Simulation summary

- alpha-quartz SiO₂, interstitial Cu adjacent to an Al-on-Si substitution, ground-state configuration in each charge state: DD-r²SCAN (remark: not checked against measurements) ΔV_rel (q = +1, EF = EV) 14.3 Å3, relaxation volume for q = +1, EF at the CBM 34.9 Å3
- an extra Co atom in amorphous Hf2Si2O5N2, charge 0, mean over cells: DD-PBE0 on r²SCAN geometries (remark: not checked against measurements; a learned potential made the glass) barrier for 10 Å migration out of its deepest site 1.90 eV
- wet etching of the Si-O bond of SiF₃-OAl(OH)₃⁻ by HF₂⁻ (cluster model of a silicate of Al), 3 additional explicit water molecules, 1 M etchant, associative mechanism: ωB97M-V/C-PCM//B3LYP-D4 (remark: this method missed its lab check; the change with temperature is unreliable; continuum solvation is poor at so high a charge; another path, with a much lower barrier, may be taken instead; the metal has fewer neighbors than in many solids, so may react far more easily than its film; the metal may hold too few waters; forms with a further bridge, which can be much lower, were left out) log10 of the per-bond transition state theory rate in s⁻¹ at 80 °C in 1 M etchant 5.6
- product complex of the gas-phase ligand exchange Mo((CH3)3CN)2Cl2 + Al(CH3)3 → Mo((CH3)3CN)2(CH3)Cl + Al(CH3)2Cl, spin singlet: r²SCAN-D4//ωB97X-D3(BJ) (remark: not checked against measurements) enthalpy at 298 K with respect to the infinitely separated reactants -143.3 kJ/mol
- OH-passivated Si(111) with one OH per outermost Si atom, etch step (*Si)3Si(OH) + HF(g) + H2O(g) → (*Si)2SiF(OH) + *SiH + H2O(g) (HF breaking the Si-Si back bond, with H2O as the proton's relay), 1.15 nm² slab model: HSE06-D3(BJ)//r²SCAN+rVV10 (remark: not checked against measurements) combined adsorption energy E_ads of both molecules in the pre-reaction complex (negative if favourable) -1.64 eV, energy of the separated products relative to the separated reactants -0.60 eV, final-state energy relative to the separated reactants (products still adsorbed) -1.12 eV, desorption energy E_des of the volatile product 0.51 eV
- otherwise clean Ge(001)-2×1, strained by −1.5% in its plane, reaction PH2* → PH* + H* (decomposition of an adsorbed fragment; the group's H moves to a surface Ge atom that is two bonds from its site, and its P atom bonds to a surface Ge atom that is two bonds from its site) at the two atoms of one dimer (Ge-PH2 and Ge-H), 2.48 nm² cell: rev-vdW-DF2//r²SCAN+rVV10 (remark: not checked against measurements) reaction energy into the product at the optimal site identified 0.09 eV
- amorphous In-Ga-Zn-O (In:Ga:Zn = 10:1:1), O atom (bonded to 4 In at 2.13 to 2.31 Å), pristine, quenched model 6: LAK on r²SCAN geometries (remark: such values missed their lab check; a learned potential made the glass) ¹⁷O quadrupole coupling constant (C_Q) -1.65 MHz
- HfSiO₄ (I4₁/amd, tetragonal), Y-on-Hf substitution, spin-1/2 center with charge 0 and roughly C1 symmetry: PBEsol on HSE06 geometries (remark: the defect's images may have set the spin's place) sum of Hf atomic spin populations -0.02 electrons, sum of O atomic spin populations 1.02 electrons, sum of Si atomic spin populations -0.01 electrons, sum of Y atomic spin populations 0.00 electrons